First-principles data

We ran r2SCAN+rVV10 on a free-standing (101) film of 5 cation layers cut from tetragonal (P42/nmc) ZrO2 (indexed on a 3.6 × 3.6 × 5.2 Å cell, with 1 NH3 taken up on each face per 45 Å² cell) (remark: not checked against measurements; sensitive to the arrangement of H) and found that its absolute difference in E_vac between the top and bottom surfaces is 0.01 eV and its ionization energy shift with respect to the bare film (referenced to the bulk band edge, average of both faces) is -1.44 eV.
We ran LDA on r2SCAN+rVV10 geometries on a free-standing (110) film of 8 cation layers cut from polar orthorhombic (Pca21) HfO2 (polar axis c, with 3 H2O taken up on each face per 36 Å² cell) (remark: not checked against measurements; sensitive to the arrangement of H) and found that its absolute difference in E_vac between the top and bottom surfaces is 0.01 eV.
When a wurtzite GaN (112̄0) slab model (space group P63mc, 10 cation layers, no substrate) (H₂O coverage of 3 per 29 Å² on each side) is calculated with r2SCAN on r2SCAN+rVV10 geometries (remark: not checked against measurements; some molecules are loosely bound and turn easily; sensitive to the arrangement of H), the absolute difference in E_vac between the top and bottom surfaces is 0.10 eV.
When a free-standing (110) film of 10 cation layers cut from rock salt (Fm-3m) MgO (2×2 cell, with 2 HCl taken up on each face per 50 Å² cell) is calculated with r2SCAN on r2SCAN+rVV10 geometries (remark: not checked against measurements; sensitive to the arrangement of H), the absolute difference in E_vac between the top and bottom surfaces is 0.00 eV.
When a free-standing (001) slab of tetragonal (P42/nmc) Hf₀.₅Zr₀.₅O₂ with 6 cation layers (indexing cell: 3.6 × 3.6 × 5.2 Å, cation order: alternating Hf/Zr planes, H₂O coverage: 4 per 26 Å² cell on each face) is calculated with r2SCAN on r2SCAN+rVV10 geometries (remark: not checked against measurements; the film left that phase as it relaxed, and what it became depends on the search; some molecules are loosely bound and turn easily; sensitive to the arrangement of H), the absolute difference in E_vac between the top and bottom surfaces is 0.00 eV.
We ran r2SCAN on r2SCAN+rVV10 geometries on the 8-cation-layer α-Al₂O₃(011̄2) slab (corundum, R3̄c) in vacuum (Miller indices referred to a 4.8 × 4.8 × 13.0 Å cell, 2 HF adsorbed per 24 Å² surface cell on each side) (remark: not checked against measurements; sensitive to the arrangement of H) and found that its absolute difference in E_vac between the top and bottom surfaces is 0.00 eV.
We ran r2SCAN on r2SCAN+rVV10 geometries on a free-standing (001) film of 10 cation layers cut from rutile (P42/mnm) TiO2 (2×2 cell, with 8 H2O taken up on each face per 84 Å² cell) (remark: not checked against measurements; sensitive to the arrangement of H) and found that its absolute difference in E_vac between the top and bottom surfaces is 0.02 eV.
When a (001)-oriented freestanding β-Ga₂O₃ (C2/m) film 6 cation layers thick (indices based on a 12.2 × 3.0 × 5.8 Å unit cell, 2×1 supercell, coverage of 5 H₂O per 37 Å² on each side) is calculated with LDA on r2SCAN+rVV10 geometries (remark: not checked against measurements; some molecules are loosely bound and turn easily; sensitive to the arrangement of H), the absolute difference in E_vac between the top and bottom surfaces is 0.00 eV.